DFT results

GLLB-SC predicts that KTaO3 in Pnma has an electron effective mass of 1.37 m0. Experiment gives KTaO3 (phase not stated) an electron mass of 0.8 m_e (n-type, slightly oxygen-deficient, from transport, transport measurements).

MACE-MPA-0 (machine-learned potential) gives ordered NbAs0.5P0.5 in Imm2, no. 44 (+1% uniaxial strain along [100], other dimensions held) (remark: without LO-TO splitting) an ω_max(Γ) of 281 cm-1.